Simulation summary

Calculations on CaNi5 (P6/mmm) with r²SCAN yield a net magnetic moment of 0.43 μB per atom. Calculations on Cu2ZrO3 (P-1) with r²SCAN yield a net magnetic moment of 0.00 μB per atom.